Computed values

Ba$_{2}$CN$_{2}$Br$_{2}$ in C2/m
functional: HSE06
volume: 27.0 Å³/atom

GaZn$_{2}$AgO$_{4}$ in I$\bar{4}$2m
functional: HISS
calculated E$_{g}$: 2.52 eV

SnPbSSe (010) surface in Cm, d$_{slab}$ = 4.2 Å
functional: r2SCAN
calculated E$_{g}$ (direct): 1.631 eV

In$_{4}$NP$_{3}$, (11-20) film, ~10 Å thick, outermost P replaced by As
functional: r2SCAN
CBM depth below vacuum: 4.36 eV

Zr$_{2}$Hf$_{6}$C$_{4}$N in C2/m
functional: PBEsol
remark: doubtful: the average over energy may be far from the value at the Fermi level itself, and can even change the other way
DOS within ~0.4 eV of E$_{F}$: 0.355 states/eV per atom

SbTeCl in P3m1, sheet, thickness of 3 layers
functional: PET-OMAD-S+D3(BJ) (machine-learned potential)
energy of cleavage: 0.54 J m⁻²

Sc3InAl2N6 in C2/m, neutral N vacancy (next to 3 Al and 3 Sc), 36-atom cell
functional: r2SCAN
mean outward relaxation of the nearest neighbours around the defect: 0.087 Å
displacement d$_{max}$ of the most displaced host atom: 0.119 Å

Sc$_{4}$As$_{3}$S in Cmmm, neutral S$_{\mathrm{As}}$ center (site 1 of 2), 32-atom supercell, elemental reference states
functional: r2SCAN
ΔE$_{f}$: -1.04 eV